Simulation summary

With harmonic transition-state theory on optB88-vdW//rev-vdW-DF2, we obtain for the formation of CH2OH* and H* from CH3OH* on the Ir(211) slab with EtCp preadsorbed at a surface density of 1.6 nm⁻² (A = 1.82 nm²) (remark: the same calculation in rev-vdW-DF2 missed its lab check on clean surfaces' barriers; the barrier may be too high, as the path starts above the reactants' lowest state) a decadic logarithm of the forward rate coefficient in s⁻¹ at 200 °C of 7.8, a decadic logarithm of the forward rate coefficient in s⁻¹ at 300 °C of 8.7, a decadic logarithm of the forward rate coefficient in s⁻¹ at 400 °C of 9.3 and a log10(k_rev/s⁻¹) at 300 °C, per site at unit coverages of 2.9. With harmonic transition-state theory on optB88-vdW//rev-vdW-DF2, we obtain for BH3(ads) → BH2(ads) + H(ads) on Mo(110) at an I precoverage of 6.2 nm⁻² (A = 1.12 nm²) (remark: the same calculation in rev-vdW-DF2 missed its lab check on clean surfaces' barriers) a decadic logarithm of the forward rate coefficient in s⁻¹ at 200 °C of 11.5, a decadic logarithm of the forward rate coefficient in s⁻¹ at 300 °C of 11.8, a decadic logarithm of the forward rate coefficient in s⁻¹ at 400 °C of 12.0 and a log10(k_rev/s⁻¹) at 300 °C, per site at unit coverages of 8.4. Calculations on the elementary reaction MoF6(ads) + SiCl3(ads) → MoF5(ads) + SiCl3F(ads) on Mo/Si-terminated tetr-MoSi2(110) with harmonic transition-state theory on optB88-vdW//rev-vdW-DF2 (remark: the same calculation in rev-vdW-DF2 missed its lab check on barriers; DFT didn't follow the whole path) yield a 200 °C forward rate constant per site at unit coverages, log10(k/s⁻¹) of 7.1, a 300 °C forward rate constant per site at unit coverages, log10(k/s⁻¹) of 8.1, a 400 °C forward rate constant per site at unit coverages, log10(k/s⁻¹) of 8.7 and a log10(k_rev/s⁻¹) at 300 °C, per site at unit coverages of -8.8. Calculations on the reaction Al(CH3CH(CH2)CH3)Cl* → AlCl* + CH3CH(CH2)CH3* on Al-terminated NiAl(100) with harmonic transition-state theory on r2SCAN+rVV10//rev-vdW-DF2 (remark: the same calculation in rev-vdW-DF2 missed its lab check on barriers; the saddle has no imaginary mode on a rigid slab; the barrier may be too low, as DFT didn't follow the whole path) yield a decadic logarithm of the forward rate coefficient in s⁻¹ at 200 °C of 9.8, a decadic logarithm of the forward rate coefficient in s⁻¹ at 300 °C of 10.2, a decadic logarithm of the forward rate coefficient in s⁻¹ at 400 °C of 10.5 and a log10(k_rev/s⁻¹) at 300 °C, per site at unit coverages of 4.8. With harmonic transition-state theory on optB88-vdW//rev-vdW-DF2, we obtain for the reaction Ru(Me-amd)2(CO)2* → Ru(CH3NC(CH3)NCH2)(Me-amd)(CO)2* + H* on Ru(0001) precovered with 5.0 O per nm² (1.59 nm² cell, Me-amd: N,N'-dimethylacetamidinate) (remark: the same calculation in rev-vdW-DF2 missed its lab check on clean surfaces' barriers; may be too fast, as any rise to the separated fragments isn't counted) a decadic logarithm of the forward rate coefficient in s⁻¹ at 200 °C of 8.0, a decadic logarithm of the forward rate coefficient in s⁻¹ at 300 °C of 8.9 and a decadic logarithm of the forward rate coefficient in s⁻¹ at 400 °C of 9.5. Calculations on the reaction [CH3][N]1[SiH]2[N]([CH3])[C]12[CH3]* → cyclo[C(CH3)N(CH3)SiHN(CH3)]* on Ni/Si-terminated NiSi(010) (axes b < a < c) with harmonic transition-state theory on RPBE//rev-vdW-DF2 (remark: a pose with a barely broken bond is lower; it probably has a faster way to split; an earlier saddle may be higher; further bonds break past the saddle) yield a decadic logarithm of the forward rate coefficient in s⁻¹ at 200 °C of 12.4, a decadic logarithm of the forward rate coefficient in s⁻¹ at 300 °C of 12.5 and a decadic logarithm of the forward rate coefficient in s⁻¹ at 400 °C of 12.6. With harmonic transition-state theory on rev-vdW-DF2, we obtain for the conversion of adsorbed CH2CHCH2 and adsorbed oxygen into adsorbed CH2CHCH and adsorbed OH on Rh(100) (remark: this method missed its lab check on barriers) a 200 °C forward rate constant per site at unit coverages, log10(k/s⁻¹) of 2.9, a 300 °C forward rate constant per site at unit coverages, log10(k/s⁻¹) of 4.5, a 400 °C forward rate constant per site at unit coverages, log10(k/s⁻¹) of 5.6 and a log10(k_rev/s⁻¹) at 300 °C, per site at unit coverages of 3.7. Calculations on cyclo[CH2CH2CH2CH2CH2](ads) → cyclo[CH2CH2CH2CH2CH](ads) + H(ads) on Si/Ti-terminated TiSi2(131) (C54 structure, axes a < b < c) with harmonic transition-state theory on RPBE//rev-vdW-DF2 (remark: the reactant is unbound in this method, so this means little) yield a decadic logarithm of the forward rate coefficient in s⁻¹ at 200 °C of 3.8, a decadic logarithm of the forward rate coefficient in s⁻¹ at 300 °C of 5.3 and a decadic logarithm of the forward rate coefficient in s⁻¹ at 400 °C of 6.3.